Calculated properties

Cl/Si0.5Ge0.5(100)-(2×1) at a coverage of one Cl on each dimer atom, etch step H(g) → H (on the site's neighbour Si), with none of the surface's bonds parted (the first reaction of H• near the Si-Si back bond of (*Si)2SiCl2; once the site has reacted with 1 Cl2), near the site: one Si that starts bonded to Si at 2.33, Si at 2.35, Si at 2.35 and Ge at 2.41 Å, 1.22 nm² cell by r2SCAN+rVV10 (remark: includes the strain of a crowded layer; one random arrangement of the alloy; the saddle may be that of another motion; so low a frequency is only rough) -> lower bound on the magnitude of the TS imaginary frequency 195 cm⁻¹
adsorbate-free AlN(11-20), reaction GeH4(g) → GeH3* + H* (dissociative adsorption; GeH3 goes to the N atom and H to the Al atom) at two bonded surface atoms (bare Al and bare N), simulation cell of area 1.07 nm² by r2SCAN+rVV10 (remark: so low a frequency is only rough) -> lower bound on the magnitude of the TS imaginary frequency 111 cm⁻¹